DFT results

Crystal, Space group, Theory, Remark, Formation energy per atom [eV per atom]
Cs2WOCl5, I4mm, BLYP, doubtful: it includes the strain energy of another functional's geometry, -1.84
In4P2AsSb, P3m1, r2SCAN meta-GGA, -, -0.30